Simulation summary

ZrAsBr, sheet by PBE+D3(BJ) -> enthalpy of formation -0.9 eV per atom
KLiTe (No. 129) by MACE-MPA-0+D3(BJ) (machine-learned potential) -> enthalpy of formation -1.1 eV per atom